HSE gives orthorhombic BaAu₂GeS₄ (Pban) a calculated min. direct gap of 2.48 eV.

HSE predicts that orthorhombic YMgAsSe (Pmmn) has a calculated min. direct gap of 1.17 eV and a calculated fundamental gap including spin–orbit effects of 0.98 eV.

r²SCAN predicts that hexagonal Sc₂InN₃ (P6₃/mcm) has a calculated min. direct gap of 1.30 eV.

HSE predicts that orthorhombic (ClO₂F)(ClOF₃) (Pnma) has a calculated min. direct gap of 5.09 eV.

HSE predicts that hexagonal Mg₃B₆C₈ (P6₃) has a calculated min. direct gap of 1.81 eV.

r²SCAN+rVV10 predicts that NaSc2O2(PO4) (P21/c) (no spin) has a calculated min. direct gap of 5.08 eV.

r²SCAN gives orthorhombic ordered NiGa₀.₅Al₁.₅O₄ (C222₁) a calculated min. direct gap of 3.03 eV.

HSE predicts that BaReO3 (C2/m) has a calculated min. direct gap of 1.75 eV, a density of 7.22 g/cm^3 and a signed distance to the hull of all other phases (positive above) of -42 meV per atom.

r²SCAN gives hexagonal TaV₂In (P6₃/mmc) a calculated min. direct gap of 0.45 eV.

r²SCAN+rVV10 predicts that BiNb2O7 (P21/c) has a calculated min. direct gap of 2.35 eV.

r²SCAN predicts that monoclinic BaRh₂SiS₆ (C2) has a calculated min. direct gap of 0.89 eV.

r²SCAN+U predicts that V2SiO4 (Pnma) has a calculated min. direct gap of 2.28 eV.

r²SCAN+U+rVV10 predicts that β-AgVO₃ (Cm) (no spin) has a calculated min. direct gap of 1.72 eV.

HSE predicts that B3 BeTe has a calculated min. direct gap of 4.49 eV. Experiment gives BeTe (F-43m) a smallest direct gap of 4.1 eV (zinc blende, 300 K, optical reflection).

HSE predicts that rhombohedral PtS (R3̄c) has a calculated min. direct gap of 2.01 eV, a density of 8.33 g/cm^3 and a signed distance to the hull of all other phases (positive above) of 72 meV per atom. When PtS (cooperite, tetragonal, P42/mmc) is measured, the density is 10.04 g/cm³. When PtS (tetragonal, B17, P42/mmc) is measured, the band gap is 0.64 eV (polycrystal, thermal gap, p-type).

r²SCAN+U gives FeB3O6 (P63/mmc) a calculated min. direct gap of 2.47 eV.